Simulation summary

Q: What does hybrid DFT (HSE06) give for CsCu3O2 (P-3m1)?
A: The computed energy band gap is 2.89 eV.